Simulation summary

When the (10-11) surface of Y2NS (R-3m) (ending in half a plane of Y over S) is calculated with r²SCAN, the WF is 2.96 eV.
When a F_{i} center in PdCdF6 (R-3) is calculated with r2SCAN with HSE06 band edges, the number of unpaired electrons in the +1 charge state is 0.00, the number of unpaired electrons in the 0 charge state is 1 and the number of unpaired electrons in the -1 charge state is 0.00.
We ran HSE06 on the (1 0 1) surface plane of anti-Ruddlesden-Popper Sr4P2O (a half-occupied layer of SrO termination above Sr, from the bulk band edges) and found that its electron affinity is 0.77 eV.
When Al on Mg's site in MgIn2SnAs4 (I-42m) is calculated with r2SCAN+rVV10 with HSE06 band edges, the trap level Et − Ev (+1/0) is 0.91 eV and the trap depth Ec − Et (+1/0) is 0.01 eV.